Calculated properties

compound, case, functional, remark, Q_Bader of Al (ground state) [e], "Bader charge on Al in the core-hole state, including the charge of the hole [e]"
bare amorphous Al2O3, "surface Al atom (bonded to 5 O; 2.5 Å below the adsorbate-free surface's top heavy atom) beside reacted ZnEt2 (split into C2H5Zn (on O) and C2H5 (on Al)), coverage 0.90 per nm²", r2SCAN on r2SCAN+rVV10 geometries, "one small patch, and a learned potential made the glass; other products may be lower", 2.50, 2.94